First-principles data

SnGe11 (P3m1)
functional: AM05
remark: doubtful: it includes the strain energy of another functional's geometry
heat of formation: 0.05 eV/atom

Mo3VS8 (Imm2)
functional: DFT-r2SCAN
remark: doubtful: it includes the strain energy of another functional's geometry
heat of formation: -0.99 eV/atom

ordered SrZr0.5Hf0.5O3 (Amm2)
functional: DFT-PBE
heat of formation: -3.33 eV/atom

Mg2AlTaO6 (Fm-3m)
functional: AM05
heat of formation: -2.51 eV/atom